formula	space group	case	method	remark	nearest-neighbour Li–O distance, charge state +1 [Å]	Li off-site displacement, q = +1 [Å]	nearest-neighbour Li–O distance, charge state -3 [Å]	Li off-site displacement, q = -3 [Å]
Pb2ZrTiO6	R3m	Li on Ti's site	r²SCAN	this charge state isn't settled	2.01	0.22	2.01	0.03